{"formula": "AuLa2Ge", "sg": "Fm-3m", "case": "with the lattice vectors of La2ZnGe", "xc": "DFT-LDA", "average DOS within approximately ±0.2 eV of the Fermi level [states/eV per atom]": 1.125, "average vF [10⁵ m/s]": 2.698}
{"formula": "SnHf2Sb3", "sg": "P-4m2", "case": "(100)-plane biaxial strain: +1.5%", "xc": "AM05", "average DOS within approximately ±0.2 eV of the Fermi level [states/eV per atom]": 0.384}
{"formula": "Au6SnSb", "sg": "Fm-3m", "xc": "mBEEF", "average DOS within approximately ±0.2 eV of the Fermi level [states/eV per atom]": 0.327}
{"formula": "Nb2Zr2CO3", "sg": "Cmmm", "case": "with the lattice vectors of Zr2Nb2CN3", "xc": "GGA-PBEsol", "average DOS within approximately ±0.2 eV of the Fermi level [states/eV per atom]": 0.457}
{"formula": "Ni2YBaSi2", "sg": "P4mm", "xc": "vdW-DF3-opt2", "average DOS within approximately ±0.2 eV of the Fermi level [states/eV per atom]": 0.640}
{"formula": "NiScSi", "sg": "P-62m", "xc": "rev-vdW-DF2", "average DOS within approximately ±0.2 eV of the Fermi level [states/eV per atom]": 0.376}
{"formula": "Mo3Nb2", "sg": "R-3m", "case": "under 6 GPa pressure", "xc": "r2SCAN+D3(BJ)", "average DOS within approximately ±0.2 eV of the Fermi level [states/eV per atom]": 0.534}
{"formula": "Co2ZrP2", "sg": "P-3m1", "case": "+3% axial strain in the [11-20] direction", "xc": "DFT-LDA", "average DOS within approximately ±0.2 eV of the Fermi level [states/eV per atom]": 0.841}
{"formula": "La2TiNbGe2", "sg": "P-4m2", "case": "+2% biaxial strain in the (001) plane, other dimensions held", "xc": "GGA-PBEsol", "average DOS within approximately ±0.2 eV of the Fermi level [states/eV per atom]": 1.090, "energy difference ΔE with respect to the unstrained lattice [meV/atom]": 9.676, "avg. in-plane stress (+ = tension) [GPa]": 3.309}
{"formula": "Al5AgNbTi", "sg": "P4/mmm", "xc": "BEEF-vdW", "average DOS within approximately ±0.2 eV of the Fermi level [states/eV per atom]": 0.765}
{"formula": "Zn2TiZrSi4", "sg": "P4mm", "xc": "HSE", "average DOS within approximately ±0.2 eV of the Fermi level [states/eV per atom]": 0.284}
{"formula": "AlMoV4", "sg": "P4/mmm", "case": "under 6 GPa pressure", "xc": "LAK", "average DOS within approximately ±0.2 eV of the Fermi level [states/eV per atom]": 0.747}